DFT results

* cerium uranium oxide CeU4O10 [I4/mmm]: hybrid DFT (HSE06) computed band gap 0.00 eV
* titanium gold carbide Ti2AuC [Cmcm]: DFT (r2SCAN) states at the Fermi level 0.66 per eV per atom
* La-Zn-Ga compound La2ZnGa [P4/mmm]: DFT (r2SCAN) energy of formation -0.47 eV/atom
* Mg6In5Al [Immm]: DFT (r2SCAN) mean Bader charge (Mg) 1.44 e, mean Bader charge (In) -1.49 e, mean Bader charge (Al) -1.19 e
* magnesium chromium nitride Mg3CrN3 [Cmcm]: DFT (r2SCAN) distance to the next valence band of its spin 0.02 eV
* Hf3NiZn2Al3 [P-62m]: DFT (r2SCAN) elastic constant (C11) 244 GPa, elastic constant (C12) 71.9 GPa, elastic constant (C13) 99.6 GPa, elastic constant (C33) 212 GPa, elastic constant (C44) 131 GPa
* calcium titanium sulfide CaTi4S8 [R-3m]: DFT (r2SCAN) field gradient Vzz (Ca) -1.45 ×10²¹ V/m², field gradient's asymmetry (Ca) 0.00, quadrupole coupling size (Ca) 1.43 MHz, highest NQR line (Ca) 0.306 MHz
* C18H6Br2N2O2 [P21/c]: r2SCAN + SOC valence spin splitting 0.00 meV, valence spin splitting coefficient α 0.00 eV Å, conduction spin splitting 0.00 meV, conduction spin splitting coefficient α 0.00 eV Å